Calculated properties

| Formula | Symmetry | Method | Result |
|---|---|---|---|
| praseodymium orthoarsenate (PrAsO4) | #141 | r2SCAN | formation energy -2.55 eV per atom |
| ordered ZnSnSb0.5P1.5 | #5 | r2SCAN | density 4.92 g/cm³; energy above competing phases 34 meV/atom; cohesive energy 2.97 eV/atom |
| CaBi4O9 | P2/c | DD-RSH-CAM with spin-orbit coupling | theoretical band gap 2.71 eV |
| ordered Mg0.5Cd0.5Se | #115 | r²SCAN+rVV10 for the defects, against the other code's G0W0 band edges | p-type doping limit above G0W0's valence-band top 0.90 eV; n-type doping limit below G0W0's conduction-band bottom -0.63 eV |